First-principles data

A15 Fe, (001)-plane biaxial strain: +1.2% by PBEsol → frequency of the lowest Γ-point optical mode (negative values denote imaginary frequencies) 155.7 cm^-1
Mo2TaTi [Pmmm] by PBEsol → frequency of the lowest Γ-point optical mode (negative values denote imaginary frequencies) 143.6 cm^-1, electron-phonon interaction constant lambda 0.841, conduction-electron mean free path at 300 K 3.971 nm
InAg4La [Cmmm] by HSE06 → frequency of the lowest Γ-point optical mode (negative values denote imaginary frequencies) 37.18 cm^-1
Ti4W [C2/m], cell parameters taken from WMo4 by PET-OMAD-S (machine-learned potential) → frequency of the lowest Γ-point optical mode (negative values denote imaginary frequencies) 97.45 cm^-1